{"formula": "LaYScAlO6", "sg": "R3", "case": "-1% uniaxial strain along [11-20]", "xc": "r2SCAN meta-GGA", "strain energy per atom [meV/atom]": 0.950, "uniaxial stress (+ tensile, − compressive) [GPa]": -2.284}
{"formula": "marcasite iron disulfide", "sg": "Pnnm, #58", "case": "uniaxial [010] strain of +2.4%, laterally clamped", "xc": "PET-OMAD-S+D3(BJ) (machine-learned potential)", "strain energy per atom [meV/atom]": 9.332, "uniaxial stress (+ tensile, − compressive) [GPa]": 9.703}